* AgNiS₂ in P6₃/mmc, (112̄0) surface, 8.3 Å film: r2SCAN density of states within about 0.2 eV of the Fermi level 0.462 states/eV per atom
* Mg2LaZn2, (100) film, about 9 Å thick (on the ordered crystal's own axes), with Ce for the outermost La: LDA+SOC density of states within about 0.2 eV of the Fermi level 1.734 states/eV per atom, largest spin moment on one atom 0.875 μB, largest orbital moment on one atom, in size 1.282 μB
* ordered InP₀.₅Sb₀.₅ in P3̄m1, (101̄0) surface, 3.4 Å film: PBEsol (remark: doubtful) density of states within about 0.2 eV of the Fermi level 0.388 states/eV per atom
* CaAuZn3 in Cmcm, (110) surface, 20.5 Å film: LDA density of states within about 0.2 eV of the Fermi level 0.467 states/eV per atom
* Zr₄AuIn₃ in P4/mmm, (110) surface, 4.4 Å film: PBEsol density of states within about 0.2 eV of the Fermi level 1.859 states/eV per atom
* PdNi₅ in P6̄m2: HSE06 (remark: doubtful: the run may have ended in a false, metastable or unconverged electronic or spin state) density of states within about 0.2 eV of the Fermi level 0.335 states/eV per atom, spin polarisation near the Fermi level -24.65 %, largest spin moment on one atom 1.091 μB
* Zr₄CoAg in P4/mmm, (110) surface, 4.5 Å film: r2SCAN density of states within about 0.2 eV of the Fermi level 0.930 states/eV per atom, spin polarisation near the Fermi level 17.48 %, largest spin moment on one atom 0.917 μB
* SrCu₃ in R3̄m, (112̄0) surface, 6.2 Å film: rev-vdW-DF2 density of states within about 0.2 eV of the Fermi level 0.390 states/eV per atom
* TaSn₃S₂Se₆ in P2/m, 2D form, 1 layer: r²SCAN+D3(BJ)+SOC density of states within about 0.2 eV of the Fermi level 0.146 states/eV per atom
* Ti₂NiZn₅ in I4/mmm, (100) surface, 3.8 Å film: PBEsol+SOC density of states within about 0.2 eV of the Fermi level 0.797 states/eV per atom, largest spin moment on one atom 0.882 μB, largest orbital moment on one atom, in size 0.010 μB
* dihafnium selenide in P6₃/mmc, (101̄0) surface, 11.8 Å film: optB86b-vdW density of states within about 0.2 eV of the Fermi level 0.753 states/eV per atom
* ordered SrMg₀.₅Zn₀.₅, (110)-oriented film, about 8 Å thick: HSE06 (remark: doubtful) density of states within about 0.2 eV of the Fermi level 0.883 states/eV per atom